| Crystal | Symmetry | System | Method | Remark | Result |
|---|---|---|---|---|---|
| non-crystalline In–Ga–Zn oxide with [In]:[Ga]:[Zn] = 1:2:1 | - | O atom (bonded to 3 Ga; 3.39 Å from the defect) at interstitial H (charge -1; as H on metal; nearest metals In at 1.8 Å, In at 2.6 Å, In at 3.2 Å, In at 3.4 Å and Ga at 3.4 Å) | LAK on r2SCAN geometries | such values missed their lab check; a learned potential made the glass; usually not the lowest form at this charge | nuclear quadrupole coupling constant C_Q of ¹⁷O 5.52 MHz |
| the first intermediate in the aqueous cleavage of the Si-O bond of Si(CH2SiH3)(OH)2-OSiH3 (a cluster model of a low-k film or a silane's monolayer) by H3PO4 | - | 3 further explicit waters, etchant at 1 mol/L, associative path; at this point: adduct | B3LYP-D4/C-PCM | - | interatomic distance r(Si-O) for the bond to the departing group 1.737 Å |
| bare TiN(100) surface | - | MoF6 adsorbed on a full inhibitor layer of butylphosphonic acid (bound by BuPO3H2 → PC4H10O3* + ½ H2; 5.6 per nm²), less one molecule per cell,, 1.78 nm² surface unit cell | transition-state theory on r2SCAN+rVV10 | not checked against measurements; it binds more strongly between the inhibitors; the adsorbed precursor is ionized, so this holds only at about one per cell; with estimated vibrations | Arrhenius activation energy E$_{a}$,des for desorption of the intact molecule, T = 400 °C 1.54 eV; log10 of the pre-exponential factor for molecular desorption in s⁻¹ at 400 °C 15.3; log10(k$_{des}$/s⁻¹) for molecular desorption at 250 °C 0.5; log10(k$_{des}$/s⁻¹) for molecular desorption at 400 °C 3.8; log10(k$_{des}$/s⁻¹) for molecular desorption at 550 °C 5.9 |
| non-crystalline In–Ga–Zn oxide with [In]:[Ga]:[Zn] = 3:2:1 | - | Ga atom (neighbours O at 1.80, 1.85 and 1.88 Å; nearest metal Ga at 2.73 Å; 1.9 Å from the defect) at an O vacancy (charge +1; the missing O was bonded to 2 In and 2 Ga; nearest metals Ga at 1.8 Å, Ga at 1.9 Å, In at 2.2 Å, In at 2.4 Å and Ga at 3.5 Å) | DFT (r2SCAN) | not checked against measurements; a learned potential made the glass; this method's Ga and In couplings were 30 to 70% too small in two measured radicals; the isotropic part lacks core polarization; this form is never the stable one in HSE06 | isotropic component of the ⁶⁹Ga hyperfine coupling tensor 479 MHz; gallium-69 principal hyperfine value of least magnitude 428 MHz; intermediate-magnitude principal value of the ⁶⁹Ga hyperfine tensor 438 MHz; ⁶⁹Ga hyperfine principal value (largest in magnitude) 572 MHz |
| B-niobia | - | point defect Al$_{\mathrm{i}}$, chemical potentials referenced to the elemental phases | hybrid DFT (HSE06) | a lower state may be missing; not checked against measurements | formation energy with the Fermi level at midgap -6.77 eV; equilibrium charge state for a mid-gap Fermi level 3 e; formation energy (charge +3, Fermi level at VBM) -13.03 eV; formation energy (charge +2, Fermi level at VBM) -9.40 eV |
| MoSi2 | I4/mmm | dissolved Ru, rich limits set by the pure elements or spontaneous vacancies, ignoring other compounds | DFT (r2SCAN) | not checked against measurements; may not be converged with the cell's size; this route is in doubt | activation energy for interstitial diffusion at equilibrium under Mo-rich conditions, referenced to the most stable site 7.09 eV; activation energy for interstitial diffusion at equilibrium under Si-rich conditions, referenced to the most stable site 8.50 eV |
| non-crystalline SiCN hydrogenated to 21 at.% H (cell formula Si$_{46}$N$_{32}$C$_{26}$H$_{28}$) | - | reaction Si-H + HF → Si-F + H2 of one molecule with one Si-H bond, at one 1.49 Å bond picked as typical, with the attacked Si bonded to H at 1.49, N at 1.81, C at 1.94 and C at 2.13 Å, and the leaving H to 1 Si | r2SCAN+rVV10 | this method missed its lab check on reaction energies; the glass is a bond-switching model; this glass's gap and easiest reactions may be those of defects | energy of reaction (referenced to the free gas and pristine glass, with the byproduct desorbed to the gas phase, negative when favorable) -1.52 eV |
| bare copper(111) | - | reaction MoO2Cl2 → MoO2Cl* + Cl* at a full inhibitor layer of acetic acid (bound by AcOH → C2H3O2* + ½ H2; 6.7 per nm²), less one molecule per cell,, 1.48 nm² surface unit cell | r2SCAN+rVV10 | not checked against measurements; the inhibitors move aside, over an unknown barrier | ΔE, separated reactants → adsorbed products -1.73 eV |
| transition structure for forming Al(CH$_{2}$)(CH$_{3}$)$_{2}$ and CH$_{4}$ from Al(CH$_{3}$)$_{3}$ and CH$_{3}$ by gas-phase abstraction | - | doublet reaction channel | ωB97X-D3(BJ) | - | magnitude of the imaginary vibrational frequency 1655 1/cm; total Hirshfeld charge of the reactant 1 fragment 0.00 e; sum of atomic spin populations over the first reactant 0.46 |
| hydroxylated bixbyite Y$_{2}$O$_{3}$(111) substrate with 3.1 × 10¹⁴ bridging OH groups/cm² | - | surface Y atom (bonded to 5 O, and to S of the adsorbate; 1.5 Å below the adsorbate-free surface's top heavy atom; one of 3 alike) beside the adsorbed product of the step OH* + EtSH → SEt* + H2O, surface concentration Γ = 0.52 nm⁻² | PBEsol ΔSCF on r2SCAN+rVV10 geometries | its lab check passed, but had no case like this; its calibration, in a metal, may not carry over; the product may have lower forms; less sure for a transition metal in a compound | E$_{B}$(Y 3d5/2) (adsorbate-free surface E$_{vac}$ = 0, calibrated to one experimental line) 160.06 eV |
| methyl-terminated OSG (SiCOH) with Me/Si ≈ 0.67 (Si$_{27}$C$_{18}$O$_{45}$H$_{54}$ cell) | - | reaction Si-O + NH3 → Si-NH2 + H-O of one molecule with one Si-O bond, one bond chosen as representative, 1.61 Å long, coordination 4 O at the attacked Si and 2 Si at the leaving O, angle at that O 145° | PBE0-D3(BJ) on r2SCAN+rVV10 geometries | barely checked against measurements; the glass is a bond-switching model; probably about 0.2 eV too low, to judge by coupled cluster on molecules | TS energy (relative to the isolated molecule and bare glass) 1.62 eV; reaction barrier measured from the molecule's most stable state beside the bond 1.98 eV |
| amorphous SiO$_{2}$ surface bearing 4.1 OH groups per nm² | - | reaction O-H* + Si(nBu)(OH)3 → O-Si(nBu)(OH)2* + H2O (Si(nBu)(OH)3 = butyltrihydroxysilane), 1.45 nm² surface unit cell | r2SCAN+rVV10 | this method missed its lab check on barriers; one patch of a glass that a learned potential made; the slab has a lower form | reaction barrier from the adsorbed state 1.21 eV; E$_{TS}$ relative to the separated reactants -0.17 eV |
| native oxide of tungsten, modeled as amorphous WO$_{3}$ with 4.1 OH per nm² | - | reaction O-H* + MoO2Cl2 → O-MoOCl2(OH)*, 1.46 nm² surface unit cell | optB88-vdW//r2SCAN+rVV10 | not checked against measurements; one patch of a glass that a learned potential made | ΔE, separated reactants → adsorbed products -0.82 eV |
| bare W(100) | - | one impact of a neutral 15 eV He atom, incident along the normal, on a line that passes 0.35 Å from W 1.5 Å below the top and 1.87 Å from W 3.1 Å below the top, slab at 0 K | r2SCAN molecular dynamics | not checked against measurements; one trajectory, not a mean | N$_{broken}$ (slab bonds, final) 0.00 |
| gas-phase reaction ZrCl4(PH3) → ZrCl4 + PH3 | - | - | a collision-limit estimate on ωB97M(2)//PBE0-D3(BJ) | not checked against measurements; at the collision or kT/h limit | log10 of the upper-bound first-order rate constant (s⁻¹) in the high-pressure limit at 300 °C 13.1 |
| unsupported 6-cation-layer HfO$_{2}$ (001) slab cleaved from the monoclinic P21/c phase | - | uncapped, lattice free to relax in plane, pre-relaxation areas | HSE06 on r2SCAN+rVV10 geometries | not checked against measurements | surface energy γ (mean of both faces) 1.4 J/m2; energy above the bulk monoclinic (P21/c) polymorph 383.2 meV per cation; magnitude of the vacuum potential step across the slab 0.00 eV |